With MS2, we obtain for ZrSnSe4 (space group Imma) an average DOS within approximately ±0.4 eV of the Fermi level of 0.179 states/eV per atom.

Calculations on alpha-ZrSi (space group Pnma) with DFT-r2SCAN yield an average DOS within approximately ±0.4 eV of the Fermi level of 0.288 states/eV per atom.

With DFT-PBEsol, we obtain for a neutral Pt interstitial in PtSeTe (space group P3m1) (27-atom cell) an average DOS within approximately ±0.4 eV of the Fermi level of 0.389 states/eV per atom.

Calculations on Co3PtPd8Ni4 (space group R3m) with DFT-PBEsol (remark: doubtful) yield an average DOS within approximately ±0.4 eV of the Fermi level of 1.340 states/eV per atom.

With DFT-PBEsol, we obtain for In substituting for Au in B2 AuZn (space group Pm-3m) (25% In) an average DOS within approximately ±0.4 eV of the Fermi level of 0.263 states/eV per atom.

With DFT-PBE, we obtain for SrCu2O3 (space group Pmmn, No. 59) an average DOS within approximately ±0.4 eV of the Fermi level of 0.311 states/eV per atom.

With DFT (LDA), we obtain for a Li substitutional on Pd (site 3 of 3) in Pd4Ni2Ge3 (space group Amm2, No. 38) (25% Li doping) an average DOS within approximately ±0.4 eV of the Fermi level of 0.211 states/eV per atom.

With DFT-PBEsol, we obtain for a neutral Si vacancy (next to 1 Ge and 3 Sn) in SnGe5Si2 (space group P3m1) (32-atom cell) an average DOS within approximately ±0.4 eV of the Fermi level of 0.179 states/eV per atom.

Calculations on P substituting for Ge in PbGe (space group F-43m) (1 in 16) with DFT-PBE yield an average DOS within approximately ±0.4 eV of the Fermi level of 0.187 states/eV per atom.

Calculations on MnFe2NiB2 (space group Fmm2, No. 42) with DFT-r2SCAN yield an average DOS within approximately ±0.4 eV of the Fermi level of 0.483 states/eV per atom, a spin polarization near the Fermi level of -25.39 % and a maximum spin magnetic moment on a single atom of 2.856 μB.

With WC, we obtain for Pd (remark: doubtful) an average DOS within approximately ±0.4 eV of the Fermi level of 1.644 states/eV per atom.

With DFT-PBEsol, we obtain for Hf substituting for Ta in TaAl3 (space group Cmmm) (1 in 9) an average DOS within approximately ±0.4 eV of the Fermi level of 0.484 states/eV per atom.

Calculations on Na2CdPb (space group F-43m, No. 216) with SCAN yield an average DOS within approximately ±0.4 eV of the Fermi level of 0.142 states/eV per atom.

Calculations on Si2CGe (space group P3m1, No. 156) with r2SCAN+D3(BJ)-ATM yield an average DOS within approximately ±0.4 eV of the Fermi level of 0.116 states/eV per atom.

Calculations on TaNb2CN2 (space group Immm, No. 71) with DFT-PBE yield an average DOS within approximately ±0.4 eV of the Fermi level of 0.430 states/eV per atom.

Calculations on a Sb substitutional on vanadium in WVS3Se (space group P3m1, No. 156) (1/4 substitution) with r2SCAN+rVV10 yield an average DOS within approximately ±0.4 eV of the Fermi level of 0.328 states/eV per atom.

Calculations on a neutral Hf vacancy in HfZrSe3Te (space group P3m1, No. 156) (24-site supercell) with vdW-DF-C09 yield an average DOS within approximately ±0.4 eV of the Fermi level of 0.276 states/eV per atom.

With DFT-PBEsol, we obtain for HfNb2Zr3Zn6 (space group Cmm2) an average DOS within approximately ±0.4 eV of the Fermi level of 0.670 states/eV per atom and a HfZrZn2–NbZrZn2 mixing energy (P4mm endmembers as reference) of 0.125 meV atom⁻¹.

Calculations on a Te substitutional on S (next to 3 Ta) in TaMoS4 (space group P-6m2, No. 187) (1/16 substitution) with DFT-r2SCAN yield an average DOS within approximately ±0.4 eV of the Fermi level of 0.294 states/eV per atom.

With DFT-r2SCAN, we obtain for Nb6SiC2N3 (space group Amm2, No. 38) an average DOS within approximately ±0.4 eV of the Fermi level of 0.485 states/eV per atom.

With DFT (LDA), we obtain for In substituting for Al (next to 6 Al and 6 Ti) in TiNbAlC (space group P-6m2) (under +0.5% of biaxial strain in the (0001) plane, 1 in 8) an average DOS within approximately ±0.4 eV of the Fermi level of 0.348 states/eV per atom.

With RPBE, we obtain for a Ge substitutional on Si in hexagonal Ti5Si3 (16.7% Ge doping) an average DOS within approximately ±0.4 eV of the Fermi level of 0.685 states/eV per atom.

Calculations on an As substitutional on Te (site 1 of 2) in Zr2SSeTe2 (space group P3m1, No. 156) (1/8 substitution) with DFT (LDA) yield an average DOS within approximately ±0.4 eV of the Fermi level of 0.426 states/eV per atom.

Calculations on La2RuFeSi2 (space group P-4m2, No. 115) with DFT-PBEsol yield an average DOS within approximately ±0.4 eV of the Fermi level of 0.781 states/eV per atom.

Calculations on a Cd substitutional on Cu in NiCuAl (space group P3m1, No. 156) (25% Cd doping) with DFT (LDA) yield an average DOS within approximately ±0.4 eV of the Fermi level of 0.556 states/eV per atom.

Calculations on TaNbCN (space group P3m1) with BLYP yield an average DOS within approximately ±0.4 eV of the Fermi level of 0.494 states/eV per atom.

Calculations on a Sb substitutional on Sn in Y2Al3SnSi (space group Cm, No. 8) (1/4 substitution) with DFT-PBE yield an average DOS within approximately ±0.4 eV of the Fermi level of 0.277 states/eV per atom.

With PBE+U, we obtain for In2MnFeO6 (space group P-6m2) (remark: not the ground state) an average DOS within approximately ±0.4 eV of the Fermi level of 0.068 states/eV per atom, a spin polarization near the Fermi level of -20.86 % and a maximum spin magnetic moment on a single atom of 4.121 μB.

Calculations on HfZr3CN3 (space group I4mm, No. 107) with DFT-PBE yield an average DOS within approximately ±0.4 eV of the Fermi level of 0.274 states/eV per atom.

Calculations on InGaAsSb (space group P3m1, No. 156) ((0001) biaxial strain ε_∥ = +0.5%, ordered-cell indexing) with DFT-PBE yield an average DOS within approximately ±0.4 eV of the Fermi level of 0.136 states/eV per atom.

Calculations on Pt substituting for Ni in NbNiSi (space group F-43m) (1 in 8) with DFT-PBE yield an average DOS within approximately ±0.4 eV of the Fermi level of 0.697 states/eV per atom.

With DFT-r2SCAN, we obtain for an As substitutional on Si (next to 6 Ni and 4 Si) in Ni4GeSi3 (space group Pmm2, No. 25) (16.7% As doping) an average DOS within approximately ±0.4 eV of the Fermi level of 0.355 states/eV per atom.